Simulation summary

[r²SCAN+rVV10] α-cristobalite SiO2(101) with 4.9 F per nm², ligand transfer F* + SnCl2 → Cl* + SnFCl, which hands Cl to a top Si atom (originally bonded to 3 O and 1 F), 1.63 nm² cell (remark: this method missed its lab check on barriers; a lower path may exist): E(TS) − E(adsorbed state) = 1.24 eV, ΔETS (relative to the separated reactants) = 0.69 eV, reverse activation energy from the adsorbed products = 0.47 eV, maximum energy climb along the path through desorption, from any state to a later one = 1.33 eV